Computed values

When Pd-for-Ni substitution in amorphous Ni₅₅W₄₅ (mean value over the sites sampled) is calculated with PBEsol on r²SCAN geometries (remark: not checked against measurements; a learned potential made the glass; some hops end in hardly any well; only 2 sites gave a value; sites were chosen for an easy hop of the host's atom), the vacancy-mediated migration barrier into an adjacent Ni vacancy is 0.97 eV.